{"formula": "clean Ir(100) surface after uptake of 0.9 O atoms/nm²", "case": "1.18 nm² slab cell", "xc": "rev-vdW-DF2//r2SCAN+rVV10", "remark": "r2SCAN+rVV10 missed its lab check on level shifts", "work function [eV]": 5.87, "change in work function from the unmodified surface [eV]": 0.07}